Simulation summary

Formula; Symmetry; System; Functional; Remark; Surface energy per unit area [J m⁻²]; experimental value
Re3Ir; I4/mmm; (100) surface, 3.9 Å film; PET-MAD-S 1.6 (machine-learned potential); -; 3.50; -
Cu2BaAs2; I4/mmm, tetragonal; (101) face, 11.8 Å slab; SevenNet-0 (machine-learned potential); -; 0.40; -
baddeleyite (zirconium oxide); -; (100) face, 15.2 Å slab; MACE-MPA-0 (machine-learned potential); -; 1.29; ZrO2 (monoclinic, P21/c): mean surface energy = 2.9 J/m² (surface enthalpy, hydrated surface, averaged over facets, calorimetry on nanoparticles)
orthorhombic strontium stannate; Pnma, orthorhombic; (001) face, 5.8 Å slab; PET-OMAD-S+D3(BJ) (machine-learned potential); -; 1.45; -
Cd2SSe; P63mc; (10-10) surface, 3.7 Å film; DFT-r2SCAN; -; 0.32; -
Al2InAs3; I-4m2, tetragonal; (100) face, 4.1 Å slab; DFT-PBEsol; -; 0.60; -
SrHBr; P4/nmm; (100) surface, 6.3 Å film; PBE+D3; doubtful: it includes the strain energy of another functional's geometry; 0.65; -
Sb2STe2; C2/m, monoclinic; (010) face, 4.1 Å slab; revPBE+D3(BJ); doubtful: it includes the strain energy of another functional's geometry; 0.40; -
CdBeSSe; R3m, rhombohedral; (11-20) face, 7.7 Å slab; TPSS; doubtful: it includes the strain energy of another functional's geometry; 0.24; -
IrNa4O4; I4/m, tetragonal; (001) face, 7.1 Å slab; DFT-PBE; -; 0.42; -
face-centered cubic elemental silver; -; (001) face, 6.1 Å slab; DFT-PBEsol; -; 1.11; Ag (Fm-3m): mean surface energy = 1.12 J/m² (polycrystal)
ilmenite-type MgGeO3; R-3; (11-20) surface, 5.0 Å film; DFT (LDA); doubtful: it includes the strain energy of another functional's geometry; 1.65; -